First-principles data

amorphous InGaZnO<sub>4</sub>, O atom (of a hydroxyl; neighbours Ga at 2.02 Å (which has 5 O), Zn at 2.02 Å (5 O), Ga at 2.08 Å (5 O); H at 0.970 Å; 0.97 Å from the defect) at interstitial H (charge +1; as a hydroxyl; nearest metals Ga at 2.4 Å, Ga at 2.7 Å, Zn at 2.7 Å, Ga at 2.8 Å and Ga at 3.2 Å) by r²SCAN ΔSCF (remark: a learned potential made the glass; includes a lasting rearrangement of the glass; without the cell's charged background, about 0.2 eV higher per unit of positive charge) => ΔBE(O 1s) relative to the O mean in the defect-free film 1.97 eV
amorphous HfO2 on amorphous Al2O3, O atom (bonded to 2 Al at 1.85 to 2.04 Å and 1 Hf at 2.19 Å; 2.3 Å from the defect's centre; 1.2 Å into the amorphous Al2O3 from the interface) at an O vacancy (charge +2; 0.5 Å into the amorphous Al2O3 from the interface) in a stack by r²SCAN ΔSCF on HSE06 geometries (remark: atoms' shifts narrowly missed their lab check; one small model of the interface; includes a wider rearrangement of the stack; the band offset between the layers probably has the wrong sign) => O 1s BE shift (reference: mean peak position inside the amorphous HfO<sub>2</sub>, defect absent) 1.83 eV
SiO<sub>2</sub> on InGaZnO<sub>4</sub> (both amorphous), O atom (bonded to 1 Si at 1.62 Å, 1 Zn at 2.18 Å and 1 In at 2.20 Å; 0.6 Å into the amorphous InGaZnO4 from the interface) in a stack by r²SCAN ΔSCF on HSE06 geometries (remark: atoms' shifts narrowly missed their lab check; one small model of the interface) => O 1s core-electron binding energy shift (ΔCEBE), with the a-InGaZnO<sub>4</sub> interior average set to zero 0.31 eV
alpha-quartz SiO2 (P3221), Ga on Si's site next to S on O's site, charge -1, atom: O with 1 Si at 1.58 Å and 1 Ga at 1.82 Å, 1.8 Å from the defect by HSE06 ΔSCF on r²SCAN geometries (remark: such values missed their lab check) => O 1s binding energy shift with respect to the pristine bulk -2.45 eV